DFT results

Formula, Space group, System, Theory, Remark, net magnetic moment μ [μB/atom]
rhombohedral HgMn₃S₂Se₂, R3m, -, optB86b-vdW, not the ground state, 1.87
tetragonal AgEuSeF, P4/nmm, "+3% uniaxial strain along [110], other dimensions held", r2SCAN+SOC, -, 1.74